Computed values

Calculations on Ag on Zn's site next to Al on Zn's site in wurtzite ZnO (space group P63mc) (charge +1, spin 1/2, about C1 symmetry, nucleus: Zn with 4 O at 1.96 to 1.99 Å, 3.36 Å from the atom with the most spin) with r²SCAN on HSE06 geometries yield a quadrupole coupling eQVzz/h of ⁶⁷Zn of 6.90 MHz and a net spin on the atom (in its Voronoi cell) of 0.006 electrons.